Calculated properties

orthorhombic Co3Au2HgSn2 (space group Fmmm) by DFT-r2SCAN → bulk modulus B 91 GPa
Zr3Ni (space group Cmcm) by DFT-r2SCAN → bulk modulus B 105 GPa
rhombohedral CaSc8In22TcS48 (space group R3) by DFT-r2SCAN → bulk modulus B 84 GPa
orthorhombic NiSn (space group Cmcm) by DFT-r2SCAN → bulk modulus B 124 GPa
trigonal RbSc2SnO2 (space group P-3m1) by DFT-r2SCAN → bulk modulus B 88 GPa
monoclinic Li6MgCd3Sb2O12 (space group P2) by DFT-r2SCAN → bulk modulus B 107 GPa
tetragonal NiRhAl2 (space group P4/mmm) by r²SCAN+rVV10 → bulk modulus B 198 GPa
SrP3 (space group C2/m) by r²SCAN+rVV10 → bulk modulus B 54 GPa